DFT results

When MoOCl4* → MoCl4* + O* on Mo(321) already carrying 7.2 × 10¹⁴ CH3/cm² (cell cross-section 1.11 nm^2) is calculated with RPBE//rev-vdW-DF2 (remark: the layer rearranges into a higher form than its reference, and a lower one may exist; the barrier may be too high, as the path starts above the reactants' lowest state; the search may have missed a lower arrangement of the layer; the reactant is unbound in this method, so this means little), the energy barrier for the surface reaction from the adsorbed initial state is 1.40 eV. We ran HSE06 on r2SCAN geometries on a Ga atom (bonded to 5 O; 3.85 Å from the defect) at an O vacancy (charge 0; the missing O was bonded to 2 Ga and 1 Zn; nearest metals Zn at 1.5 Å, Ga at 1.9 Å, Ga at 2.4 Å, Zn at 3.2 Å and Zn at 3.4 Å) in amorphous Ga-Zn oxide (Ga:Zn = 1:2) (remark: such values missed their lab check; a learned potential made the glass) and found that its ⁷¹Ga quadrupole coupling constant (C_Q) is -16.1 MHz. When Na_i in tetragonal TiTaN2 (I4_1/amd) (atomically ordered alloy) is calculated with DFT (r2SCAN) (remark: not checked against measurements; it pushes an atom of Ti off its site), the Na defect formation energy (reference: elemental bulk Na) is 8.18 eV. We ran r2SCAN ΔSCF on r2SCAN+rVV10 geometries on a Ta atom (in C8H24N4Ta; bonded to 4 N, and to 2 O of the surface) of the adsorbed product of the step O-H* + Ta(NMe2)5 → O-Ta(NMe2)4* + HNMe2 on a-HfO2 functionalized with OH at 6.7 groups/nm² (adsorption density 0.84 nm⁻²) (remark: not checked against measurements; one small patch, and a learned potential made the glass; the product may have lower forms; less sure for a transition metal in a compound) and found that its Ta 4f7/2 binding energy shift with respect to the Ta atom bonded to 5 N in Ta(NMe2)5 vapour is 0.43 eV, its initial-state part of the Ta 4f7/2 shift (relative to Ta bonded to 5 N in gaseous Ta(NMe2)5) is 1.21 eV and its final-state (screening) part of the Ta 4f7/2 shift (relative to Ta bonded to 5 N in gaseous Ta(NMe2)5) is -0.78 eV. When the reaction Ga-O + HF → Ga-F + H-O of one molecule with one Ga-O bond in amorphous phase of Ga2O3 (one scissile bond of 1.79 Å selected for a low-lying transition state, with 4 O around the target Ga and 2 Ga around the leaving O, whose other bond is at 103° to it) is calculated with PBE0-D3(BJ) on r2SCAN+rVV10 geometries (remark: a learned potential made the glass; the molecule falls apart with next to no barrier; the attacked bond doesn't fully break), the calculated HOMO–LUMO gap of the product cell at Γ is 4.46 eV. When Ru_i in Si (net magnetization 1 μB (q = +1), 2 μB (q = 0)) is calculated with HISS + one-dimensional multiphonon theory with HSE06 coupling (remark: from an extrapolated curve; other routes probably dominate; such values missed their lab check badly, and real capture can be far faster), the hole capture cross-section σp at room temperature via direct multiphonon emission, defect charge q = 0 before capture is 5.3e-19 cm². We ran DD-PBE0 on HSE06 geometries on a Cu_i-C_O pair in alpha-quartz SiO2 (P3_221) (charge +2, spin 1/2, about C1 symmetry, nucleus: Cu with 2 O at 1.86 to 1.89 Å and 1 C at 2.11 Å, part of the defect, 2.11 Å from the atom with the most spin) (remark: may be spin-contaminated) and found that its spin density integrated over the atom's Voronoi cell is -0.602 electrons. When Nb on Si's site in NiSi2 (Fm-3m) (rich limits set by the pure elements or spontaneous vacancies, ignoring other compounds) is calculated with DFT (r2SCAN) (remark: not checked against measurements), the Nb impurity formation energy in the Ni-rich limit, referenced to bulk Nb is 0.46 eV and the Nb impurity formation energy in the Si-rich limit, referenced to bulk Nb is 0.63 eV. When Ni_Ga in GaAs (charge-neutral, N↑ − N↓ = 3) is calculated with r2SCAN + T-matrix and Boltzmann transport (remark: this method missed its lab check; leaves out scattering by the defect's spin or reorientation), the defect concentration nd that lowers κL by 10% at room temperature is 6e+19 cm^-3 and the defect concentration nd that lowers κL by 50% at room temperature is 8.3e+20 cm^-3. When the reaction Ru(tmm)(CO)3* → Ru(tmm)(CO)2* + CO* on Ru(10-15) precovered with 8.9 O per nm² (1.69 nm² cell, tmm: trimethylenemethane) is calculated with r2SCAN+rVV10//rev-vdW-DF2 (remark: the same calculation in rev-vdW-DF2 missed its lab check on clean surfaces' barriers; the layer has a lower arrangement that the search missed; the barrier may be far too high, as the path may not begin at the reactant's lowest pose; the layer rearranges into a higher form than its reference, and a lower one may exist; the search may have missed a lower arrangement of the layer), the apparent activation energy relative to the gas-phase reactant is -2.86 eV. We ran DFT (r2SCAN) on an O atom (bonded to 1 In, 1 Ga and 1 Zn; to 1 In, 1 Ga and 2 Zn without the defect; 3.32 Å from the defect) at an O vacancy (charge +2; the missing O was bonded to 3 In; nearest metals In at 2.3 Å, In at 2.5 Å, In at 2.8 Å, In at 3.0 Å and In at 3.1 Å) in amorphous In-Ga-Zn oxide (In:Ga:Zn = 4:1:1) (remark: not checked against measurements; a learned potential made the glass; without the cell's charged background, about 0.2 eV higher per unit of positive charge; with the core hole its sign may differ) and found that its O 1s XPS binding energy shift (initial-state approximation) referenced to the mean of all O sites in the defect-free film is 0.65 eV and its initial-state O 1s core-level binding energy shift relative to the same atom in the defect-free structure is -0.03 eV. We ran DFT-PBEsol on a lone cobalt adatom on a pseudomorphic Ru monolayer film on Pt(111) (remark: the added element's arrangement is assumed) and found that its nearest-neighbor Ru distance at the lowest-energy site is 2.28 Å, its height h at the preferred adsorption site, above the top atom of the clean surface is 1.36 Å, its Bader charge in the most favourable adsorption site is 0.10 e and its unsigned Hirshfeld spin moment of the adatom in its ground-state adsorption site is 1.03 Bohr magnetons.